{"compound": "VF2", "space_group": "Pnma", "system": "temperature: 300", "method": "Boltzmann equation in PET-OMat, on a structure that the potential relaxed and DFT didn't", "remark": "without scattering by spins", "MLIP-BTE κ_l ∥ b at 300 K [W/m·K]": 7.38, "c-axis phonon thermal conductivity κ_ph at T = 300 K (Boltzmann transport equation, MLFF) [W/m·K]": 26.32}
{"compound": "ilmenite-type MgMnO₃", "system": "temperature: 300", "method": "Boltzmann equation in PET-OMat, on a structure that the potential relaxed and DFT didn't", "remark": "without scattering by spins", "MLIP-BTE κ_l ∥ b at 300 K [W/m·K]": 19.65, "c-axis phonon thermal conductivity κ_ph at T = 300 K (Boltzmann transport equation, MLFF) [W/m·K]": 14.37}
{"compound": "trigonal CsCoMn₂O₆", "space_group": "P3̄1m, no. 162", "system": "temperature: 300", "method": "Boltzmann equation in PET-OMat, on a structure that the potential relaxed and DFT didn't", "remark": "without scattering by spins", "MLIP-BTE κ_l ∥ b at 300 K [W/m·K]": 40.66, "c-axis phonon thermal conductivity κ_ph at T = 300 K (Boltzmann transport equation, MLFF) [W/m·K]": 0.88}
{"compound": "magnesiochromite (magnesium chromite)", "system": "temperature: 300", "method": "Boltzmann equation in PET-OMat, on a structure that the potential relaxed and DFT didn't", "remark": "without scattering by spins", "MLIP-BTE κ_l ∥ b at 300 K [W/m·K]": 51.43, "c-axis phonon thermal conductivity κ_ph at T = 300 K (Boltzmann transport equation, MLFF) [W/m·K]": 51.43}
{"compound": "orthorhombic CuPd₃O₄", "space_group": "Pmna, no. 53", "system": "temperature: 300", "method": "Boltzmann equation in PET-OMat, on a structure that the potential relaxed and DFT didn't", "remark": "without scattering by spins", "MLIP-BTE κ_l ∥ b at 300 K [W/m·K]": 27.94, "c-axis phonon thermal conductivity κ_ph at T = 300 K (Boltzmann transport equation, MLFF) [W/m·K]": 36.64}
{"compound": "tetragonal chromous fluoride", "space_group": "P4₂/mnm, no. 136", "system": "temperature: 300", "method": "Boltzmann equation in PET-OMat, on a structure that the potential relaxed and DFT didn't", "remark": "without scattering by spins", "MLIP-BTE κ_l ∥ b at 300 K [W/m·K]": 2.61, "c-axis phonon thermal conductivity κ_ph at T = 300 K (Boltzmann transport equation, MLFF) [W/m·K]": 16.07}
{"compound": "tangeite (CaCuVO₄(OH))", "system": "temperature: 300", "method": "Boltzmann equation in PET-OMat, on a structure that the potential relaxed and DFT didn't", "remark": "without scattering by spins", "MLIP-BTE κ_l ∥ b at 300 K [W/m·K]": 1.24, "c-axis phonon thermal conductivity κ_ph at T = 300 K (Boltzmann transport equation, MLFF) [W/m·K]": 0.75}
{"compound": "rhombohedral TbCu₃FeTi₃O₁₂", "space_group": "R3̄, no. 148", "system": "temperature: 300", "method": "Boltzmann equation in PET-OMat, on a structure that the potential relaxed and DFT didn't", "remark": "without scattering by spins", "MLIP-BTE κ_l ∥ b at 300 K [W/m·K]": 3.01, "c-axis phonon thermal conductivity κ_ph at T = 300 K (Boltzmann transport equation, MLFF) [W/m·K]": 3.01}
{"compound": "monoclinic Ag₂Ni₂Mn₃FePd₂(PO₄)₆", "space_group": "C2, no. 5", "system": "temperature: 300", "method": "Boltzmann equation in PET-OMat, on a structure that the potential relaxed and DFT didn't", "remark": "without scattering by spins", "MLIP-BTE κ_l ∥ b at 300 K [W/m·K]": 0.95, "c-axis phonon thermal conductivity κ_ph at T = 300 K (Boltzmann transport equation, MLFF) [W/m·K]": 1.10}
{"compound": "trigonal CdGe₈Se₂", "space_group": "P3̄m1, no. 164", "system": "temperature: 300", "method": "Boltzmann equation in PET-MAD, on a structure that the potential relaxed and DFT didn't", "remark": "without scattering by electrons", "MLIP-BTE κ_l ∥ b at 300 K [W/m·K]": 7.52, "c-axis phonon thermal conductivity κ_ph at T = 300 K (Boltzmann transport equation, MLFF) [W/m·K]": 3.80}
{"compound": "SrIr2O6", "space_group": "P-31m", "system": "temperature: 300", "method": "Boltzmann equation in PET-OMat, on a structure that the potential relaxed and DFT didn't", "remark": "without scattering by spins", "MLIP-BTE κ_l ∥ b at 300 K [W/m·K]": 9.18, "c-axis phonon thermal conductivity κ_ph at T = 300 K (Boltzmann transport equation, MLFF) [W/m·K]": 2.81}